FeCo<sub>4</sub>Ni<sub>8</sub> in C2/m, (100) surface plane, 7.8 Å thin film / DFT-PBEsol / surface energy σ 3.0 J/m2
Mg3ZnAl in C2/m, (100) surface, 10.4 Å film / rev-vdW-DF2 (remark: doubtful: it includes the strain energy of another functional's geometry) / surface energy σ 0.7 J/m2
YB<sub>2</sub>C in Pbam, (100) surface plane, 13.4 Å thin film / r2SCAN+D3(BJ) / surface energy σ 2.8 J/m2
Zr<sub>2</sub>S<sub>3</sub> in C2/m, (010) surface plane, 5.4 Å thin film / DFT (r2SCAN) / surface energy σ 0.7 J/m2
LaAuAgGe<sub>2</sub> in I-4m2, (100) surface plane, 4.4 Å thin film / HISS (remark: doubtful: it includes the strain energy of another functional's geometry) / surface energy σ 1.1 J/m2
tetragonal YNbO4 in I41/a, (101) surface, 4.7 Å film / DFT (r2SCAN) / surface energy σ 1.2 J/m2
Nb5Ru6Pd in Immm, (001) surface, 6.4 Å film / DFT (LDA) (remark: doubtful: it includes the strain energy of another functional's geometry) / surface energy σ 3.1 J/m2
Mg<sub>2</sub>ZnSi in Amm2, (010) surface plane, 9.7 Å thin film / DFT-PBEsol / surface energy σ 1.0 J/m2
Fr2HgF2Cl2 in I4/mmm, (100) surface, 12.4 Å film / hybrid DFT (HSE06) / surface energy σ 0.2 J/m2
MgLaPt<sub>4</sub>Al<sub>2</sub> in R-3m, (11-20) surface plane, 10.7 Å thin film / r2SCAN+rVV10 / surface energy σ 1.6 J/m2
CdZn<sub>2</sub>O<sub>3</sub> in I4/mmm, (110) surface plane, 4.5 Å thin film / DFT (r2SCAN) / surface energy σ 0.7 J/m2
Co8Al in I4/mmm, (001) surface, 5.2 Å film / DFT-PBEsol / surface energy σ 2.9 J/m2